Simulation summary

(100) surface of MgO, initially bare, where 0.7 O per nm² are each replaced by 2 Cl, recoil ejection of Cl from the surface, kick along the outward normal to the Cl atom, which has 2 Cl-Mg bonds to the surface and is outermost, 1.41 nm² cell at 0 K
functional: PBEsol on r²SCAN geometries
remark: not checked against measurements
frozen-atom removal energy (to take neutral Cl far away with every atom frozen): 5.27 eV

α-cristobalite SiO2(101) with 4.9 single silanols per nm², band of the bend of CH bonded to two C and Ir (mixed with the C-C stretch of CH2 bonded to two C; the 5th highest in wavenumber of 8 such; 2 modes per cell) at the reacting site after the step O-H* + Ir(EtCp)(cod) → O-Ir(cod)* + EtCpH (cod = 1,5-cyclooctadiene), 1.6 nm² cell
functional: GGA-PBEsol
remark: not checked against measurements; another conformer than in r2SCAN+rVV10; the product may have lower forms
infrared intensity (per cell, field normal to the surface): 0.5 km/mol

gas-phase protolysis Pt(MeCp)(CH3)2I + HI → Pt(MeCp)(CH3)I2 + CH4
functional: r²SCAN-D4//ωB97X-D3(BJ)
remark: the same calculation in ωB97M-V missed its lab check on activation energies
transition-state enthalpy at 298 K (relative to the separated reactants, singlet path, step 1 of 2): 82.1 kJ/mol

cubic In2O3, complex of a nitrogen atom occupying an oxygen lattice site and an aluminum atom occupying an indium lattice site, charge 0, spin 1/2, on the In site with 6 O at a mean 2.18 Å, about C1 symmetry, nucleus: Al with 5 O at 1.96 to 2.02 Å and 1 N at 2.01 Å, part of the defect, 2.01 Å from the atom with the most spin
functional: r²SCAN on HSE06 geometries
quadrupole coupling eQVzz/h of ²⁷Al: -5.77 MHz
net spin on the atom (in its Voronoi cell): -0.007 electrons

bare AlN(10-10) surface, ordered monolayer of the thiol C11H24S (R-SH → RS* + H*, R = undecyl, H* on a surface anion), 4.32 molecules per nm², 2 per cell
functional: optB88-vdW on rev-vdW-DF2 geometries
remark: not checked against measurements
reaction energy per molecule (from the uncoated surface and the gas, negative if favourable): -4.24 eV

PtSi (Pnma, no. 62), cleavage along the (001) plane, MnP-type structure, axes b < a < c, cut between atomic planes 0.98 Å apart, with Si outermost on both sides
functional: r²SCAN
remark: not checked against measurements; in r2SCAN the structure is unstable, or nearly so, even before it's strained
relaxed work of separation (both faces together, in the 1×1 cell): 3.18 J/m²
rigid work of separation (both faces together, unrelaxed): 3.65 J/m²
peak traction (in rigid separation): 26.6 GPa
opening at the peak traction: 0.52 Å
rigid work of separation per broken bond: 0.58 eV

F-43m phase of AlSb with Te-for-Sb substitution at 6.25% of the Sb positions (doping level 1.1×10²¹ cm⁻³), periodic array of neutral dopants, at the undoped r2SCAN+rVV10 lattice, no spin-orbit coupling
functional: LAK on r²SCAN geometries
remark: the same calculation in HSE06 missed its lab check
optical effective mass (undoped host with as many electrons in rigid bands): 0.413 m_e
unscreened plasma energy (undoped host with as many electrons in rigid bands): 1.89 eV

a-MgSiO3, reaction Mg-O + NH3 → Mg-NH2 + H-O of one molecule with one Mg-O bond, at one 2.19 Å bond picked as typical, with the attacked Mg bonded to 6 O, and the leaving O to 1 Si and 3 Mg at angles of 90°, 90° and 99° to the bond
functional: transition-state theory on r²SCAN+rVV10
remark: not checked against measurements; a learned potential made the glass; other bonds change too; may be several orders of magnitude too high; the search is unsure in glasses with a metal; leaves out any barrier to the bond's final parting; a higher saddle may lie on the way; no tunnelling or back reaction
log10 of the rate per bond in s⁻¹ (in equilibrium with the gas at 1 bar, 25 °C): -33.3

HfZrO4 (Pc), F on O's site next to W on Hf's site, polar orthorhombic phase, Hf and Zr in alternate (001) planes, charge -1, spin 1, on the O site with 2 Hf and 1 Zr at a mean 2.11 Å, about C1 symmetry, nucleus: O with 1 W at 2.05 Å, 1 Hf at 2.11 Å and 2 Zr at 2.13 to 2.22 Å, 2.05 Å from the atom with the most spin
functional: HSE
isotropic ¹⁷O hyperfine coupling a: 1.24 MHz
axial ¹⁷O hyperfine coupling b (A∥ = a + 2b): 2.97 MHz
quadrupole coupling eQVzz/h of ¹⁷O: -1.64 MHz
field-gradient asymmetry η: 0.52
net spin on the atom (in its Voronoi cell): 0.062 electrons
net p spin on the atom (in its PAW sphere): 0.014 electrons

bulk InAs (F-43m) in which 3.12% of the indium sites are occupied by yttrium (impurity density 5.6×10²⁰ cm⁻³), periodic array of neutral dopants, at the undoped r2SCAN+rVV10 lattice
functional: r²SCAN
remark: not checked against measurements
mean linear lattice strain if the cell were freed: 0.202 %
linear lattice strain per dopant density: 3.63 Å³
calculated change in the band gap from the dopants' lattice strain alone: -0.033 eV

Co (P6_3/mmc, no. 194), free-standing (0001) nanofilm (thickness 0.79 nm), 4 atomic layers, with 9.6 N atoms/nm² adsorbed in an ordered layer on the top face
functional: r²SCAN on rescaled PBEsol geometries
remark: a lower magnetic state may have been missed
density of states at the Fermi level (per atom of the conductor): 0.746 states/(eV atom)

Mo(OH)3Cl2 + H2O → Mo(OH)4Cl + HCl (gas-phase protonolysis)
functional: PBE0-D3(BJ)//ωB97X-D3(BJ)
remark: the same calculation in ωB97M-V missed its lab check on activation energies; the saddle lies below the separated products
activation enthalpy at 298 K (from separated reactants, doublet path): 11.9 kJ/mol

water-induced Zr–O bond scission in aqueous Zr(OH)3-OZr(OH)3 (a molecular model of ZrO2), 2 further explicit waters, in pure water, hydrolysis
functional: ωB97M-V/SMD//B3LYP-D4
remark: this method missed its lab check; includes the metal's uptake of water; the metal may hold too few waters; forms with a further bridge, which can be much lower, were left out
electronic energy of the reactant complex relative to the separated reactants: -125.7 kJ/mol
electronic energy of the transition state relative to the separated reactants (Zr-O breaks): -74.1 kJ/mol
electronic energy of the product complex relative to the separated reactants: -77.7 kJ/mol

intermediate of the proton-transfer (protolysis) reaction Ta(OH)2Br3 + H2O → Ta(OH)3Br2 + HBr in the gas phase, singlet, whose only reacting bonds are the old H-O and the new Ta-O
functional: PBE0-D3(BJ)//ωB97X-D3(BJ)
remark: not checked against measurements
enthalpy at 298 K relative to the separated reactants: -12.3 kJ/mol

β-Si3N4(0001) with 6.0 NH2 and 6.0 NH per nm², band of the Ru-N stretch of NH bonded to Ru and Si (mixed with the skeletal bend at Si bonded to four N; one mode per cell) at the reacting site after the step N-H* + Ru(EtCp)(dmpd) → N-Ru(EtCp)* + Hdmpd (dmpd = 2,4-dimethylpentadienyl), 1.5 nm² cell
functional: r²SCAN+rVV10
remark: not checked against measurements; the product may have lower forms; less sure, as it couples to atoms that were held
infrared intensity (per cell, field normal to the surface): 14 km/mol

amorphous In-Ga oxide (In:Ga = 1:2), O atom (neighbours Ga at 1.88 Å (which has 4 O), Ga at 1.92 Å (3 O), Ga at 2.01 Å (5 O); 2.69 Å from the defect) at an O vacancy holding one H (charge -1; as H on metal; the missing O was bonded to 2 In and 1 Ga; nearest metals In at 1.9 Å, In at 1.9 Å, Ga at 1.9 Å, In at 3.3 Å and Ga at 3.5 Å)
functional: LAK on r²SCAN geometries
remark: such values missed their lab check; a learned potential made the glass; metals trap two of the electrons, and in HSE06 such forms are almost never as stable as charge +1
quadrupole coupling C_Q of ¹⁷O: 2.80 MHz
field-gradient asymmetry η: 0.24

sixth transition state in the aqueous cleavage of the Si-N bond of Si(OSiH3)(NH2)2-NHSiH3 (a cluster model of silicon oxynitride) by two HF, 3 further explicit waters, etchant at 1 mol/L, its parts already together, associative path; at this point: Si-N breaks
functional: B3LYP-D4/C-PCM
Si-N distance (bond to the leaving group): 2.849 Å
magnitude of the imaginary frequency: 62 cm-1

Ir(CH2CCH2)(CO)3 adsorbed on Ir(111) precovered with 6.2 CH3C per nm², 1.61 nm² cell
functional: rev-vdW-DF2
remark: an adsorbed state may be short-lived
net Bader charge on the adsorbate: -0.74 e
work function change on adsorption: 0.44 eV
highest harmonic wavenumber of the adsorbate: 2998 cm-1

InF3(01-12), top In atom (originally bonded to 6 F) carrying 2 dmae (the surface has 2 F fewer; dmae = 2-dimethylaminoethoxide), 1.17 nm² cell
functional: r²SCAN+rVV10
Bader charge of the In atom: 2.17 e
total Bader charge of the ligands: -1.00 e
outward displacement of the In atom: -0.06 Å
length of the In atom's shortest bond to the surface: 2.06 Å
number of the In atom's remaining bonds to the surface: 4

the reaction AlH3(N(CH3)3)* → AlH3* + N(CH3)3* on Al-terminated γ-TiAl(110) precovered with 8.8 CH3 per nm², 1.37 nm² cell
functional: harmonic transition-state theory on optB88-vdW//rev-vdW-DF2
remark: the same calculation in rev-vdW-DF2 missed its lab check on clean surfaces' barriers; the surface itself rearranges; the layer rearranges into a lower form than its reference; it may split as it lands; counts from the reactant's rearranged layer; the search may have missed a lower arrangement of the layer; may include a further rebuilding of the surface; the layer is metastable; only an estimate, as no saddle converged; may be too fast, as any rise to the separated fragments isn't counted
log10 of the forward rate constant in s⁻¹ (200 °C): 7.9
log10 of the forward rate constant in s⁻¹ (300 °C): 9.0
log10 of the forward rate constant in s⁻¹ (400 °C): 9.8

ferroelectric orthorhombic HfO2, complex of a strontium atom occupying a hafnium lattice site and a strontium atom occupying a hafnium lattice site, charge -1, spin 1/2, about C1 symmetry, nucleus: Hf with 7 O at 2.02 to 2.29 Å, 3.99 Å from the atom with the most spin
functional: r²SCAN on HSE06 geometries
remark: the electron may be partly the host's own
net spin on the atom (in its Voronoi cell): 0.011 electrons

sapphire (Al2O3), sodium atom occupying an aluminum lattice site, net spin 3 μB at charge +1 and 2 μB at charge 0
functional: DD-r²SCAN + one-dimensional multiphonon theory with HSE06 coupling
remark: the spin is unsure; from an extrapolated curve; such values missed their lab check badly, and real capture can be far faster
direct multiphonon capture cross-section at 300 K (hole capture at charge 0): 2.3e-15 cm²

the first transition state in the aqueous cleavage of the Si-N bond of SiF3-NHSi(CH3)3 (a cluster model of SiCN) by acid hydrolysis with H3O⁺, 3 further explicit waters, etchant at 1 mol/L, associative path; at this point: Si-O forms
functional: ωB97M-V/SMD//B3LYP-D4
Si-N Wiberg bond order (bond to the leaving group): 0.80
intrinsic atomic orbital charge on the central Si: 2.01 e
intrinsic atomic orbital charge on the leaving N: -1.16 e
Si-O Wiberg bond order (forming bond): 0.22

a-Ga-Zn-O (cation ratio Ga:Zn = 1:5), Zn atom (bonded to 4 O; 3.78 Å from the defect) (the higher in coupling of 2 such) at an O vacancy (charge +2; the missing O was bonded to 1 Ga and 2 Zn; nearest metals Zn at 2.0 Å, Zn at 2.7 Å, Ga at 2.7 Å, Zn at 2.8 Å and Zn at 3.0 Å)
functional: LAK on r²SCAN geometries
remark: such values missed their lab check; a learned potential made the glass; includes a lasting rearrangement of the glass
quadrupole coupling C_Q of ⁶⁷Zn: 16.5 MHz